First-principles data

Calculations on Cd2BaRb2S4 (space group C2/m, no. 12) with HSE06 hybrid DFT yield a calculated energy gap of 2.71 eV.